Calculated properties

Crystal  Case  Method  Remark  ΔE_removal at the most favorable site found, with any ligands drawn from the surface [eV]
O/Al(100) with 12.6 O atoms nm⁻² adsorbed on the originally clean surface  removal of one surface atom as AlO(g), 1.27 nm² cell  r2SCAN+rVV10  not checked against measurements; a rebuilt layer, which a real surface needn't reach; an upper bound  6.93
Si(111) bearing one Cl per top Si atom, following adsorption of 6.9 Cl per nm²  removal of one surface atom as SiCl2(g), 1.15 nm² cell  r2SCAN+rVV10  not checked against measurements; a rebuilt layer, which a real surface needn't reach; an upper bound  1.77
slab of Si₀.₅Ge₀.₅(100)-(2×1) with each dimer atom's dangling bond saturated by one H and a further 0.8 O atoms adsorbed per nm²  removal of one surface atom as GeO(g), 1.23 nm² cell  rev-vdW-DF2//r2SCAN+rVV10  not checked against measurements; a rebuilt layer, which a real surface needn't reach; an upper bound; one random arrangement of the alloy  3.85
7.6 HCl/nm² adsorbed on hydroxylated monoclinic HfO₂(001) with an initial bridging-OH coverage of 7.6 nm⁻²  removal of one surface atom as HfCl4(g), 1.05 nm² cell  rev-vdW-DF2//r2SCAN+rVV10  not checked against measurements; an upper bound  3.48